DFT results

beta-Ga₂O₃ (space group C2/m), native O interstitial complexed with Ga-site In, charge -1, spin 1/2, on the Ga site with 6 O at a mean 2.00 Å, about C1 symmetry, nucleus: Ga with 6 O at 1.85 to 2.10 Å, 3.36 Å from the atom with the most spin by HSE06 (remark: this charge is never the stable one) -> ⁶⁹Ga quadrupolar coupling constant C_Q -25.6 MHz, EFG asymmetry (V_xx − V_yy)/V_zz 0.11, Voronoi spin population of the atom -0.002 electrons, PAW-sphere s spin population of the atom -0.001 electrons, p-orbital spin population in the atom's PAW sphere -0.001 electrons, d-orbital spin population in the atom's PAW sphere 0.001 electrons
wurtzite GaN (space group P6₃mc), Ga-site Fe complexed with Ga-site Al, charge 0, spin 5/2, about C1 symmetry, nucleus: Ga with 4 N at 1.94 to 1.95 Å, 3.18 Å from the atom with the most spin, the higher in isotropic coupling's size of 2 such by r2SCAN on HSE06 geometries -> ⁶⁹Ga quadrupolar coupling constant C_Q -2.43 MHz, Voronoi spin population of the atom 0.011 electrons